First-principles data

formula & space group & method & remark & magnetic moment [μB per atom] \\
\hline
BaCaCdSb2 & Cmc21, no. 36 & DFT (PBE) & - & 0.0 \\
LiCl·6H2O & R-3 & r2SCAN+D3 & - & 0.0 \\
Cu2S & P-3m1 & r2SCAN+rVV10 & - & 0.0 \\
W2N3 (ditungsten trinitride) & I4/mmm, no. 139 & DFT (PBE) & - & 0.0 \\
Na4Mn2(P2O7)F6 & P2/c, no. 13 & r2SCAN+U & the magnetic order is undecided & 0.0 \\
GeH4 (germane) & C2221, no. 20 & r2SCAN+D4 & - & 0.0 \\
NaTlSe2 & I-42d, no. 122 & r2SCAN+rVV10 & - & 0.0 \\
SrEuRh4As4 & P4/mmm & r2SCAN meta-GGA & - & 0.0 \\
KLaTi2O6 & P4/mmm, no. 123 & DFT (PBE) & - & 0.0 \\
Cs2AcBr5 & Pnma & HSEsol & - & 0.0 \\
Li2TiS3 & C2/m, no. 12 & r2SCAN meta-GGA & - & 0.0 \\
Cu2MnTe2 & P-3m1 & r2SCAN+rVV10 & - & 0.0 \\
SmRh2Al3 & P6/mmm, no. 191 & DFT (PBE) & 4f moments left out & 0.0 \\
3R-niobium disulfide & - & r2SCAN meta-GGA & the magnetic order is undecided & 0.3 \\
Tl2CrCl5 & P4/mmm & r2SCAN+U & - & 0.0 \\
Na4NiO4 & P-1, no. 2 & r2SCAN meta-GGA & - & 0.4 \\